Calculated properties

Formula & Case & Theory & Remark & Result \\
\hline
layer of adsorbed P atoms on Mo/Si-terminated tetragonal MoSi2(110) & 1.25 nm² cell & r2SCAN+rVV10//rev-vdW-DF2 & not checked against measurements & average formation energy per adsorbate with respect to PH3 and H2 gases, 0.8 adsorbates/nm² -1.82 eV; average formation energy per adsorbate with respect to PH3 and H2 gases, 2.4 adsorbates/nm² -1.65 eV; average formation energy per adsorbate with respect to PH3 and H2 gases, 5.6 adsorbates/nm² -1.32 eV; average formation energy per adsorbate with respect to PH3 and H2 gases, 8.0 adsorbates/nm² -1.00 eV; average formation energy per adsorbate with respect to PH3 and H2 gases, 11.2 adsorbates/nm² -0.78 eV; average formation energy per adsorbate with respect to PH3 and H2 gases, 13.6 adsorbates/nm² -0.59 eV \\
an adlayer of CHC on Mo(110) & 1.12 nm² cell & r2SCAN+rVV10//rev-vdW-DF2 & - & average formation energy per adsorbate with respect to CH4 and H2 gases, 6.2 adsorbates/nm² 1.52 eV; average formation energy per adsorbate with respect to CH4 and H2 gases, 7.1 adsorbates/nm² 1.63 eV \\
layer of adsorbed CH on Si-terminated C49 TiSi2(021) (lattice parameters a < c < b) & 1.36 nm² cell & rev-vdW-DF2 & not checked against measurements & average formation energy per adsorbate with respect to CH4 and H2 gases, 0.7 adsorbates/nm² 0.67 eV; average formation energy per adsorbate with respect to CH4 and H2 gases, 2.2 adsorbates/nm² 0.61 eV; average formation energy per adsorbate with respect to CH4 and H2 gases, 3.7 adsorbates/nm² 0.60 eV; average formation energy per adsorbate with respect to CH4 and H2 gases, 4.4 adsorbates/nm² 0.78 eV; average formation energy per adsorbate with respect to CH4 and H2 gases, 5.9 adsorbates/nm² 1.04 eV; average formation energy per adsorbate with respect to CH4 and H2 gases, 7.4 adsorbates/nm² 1.23 eV \\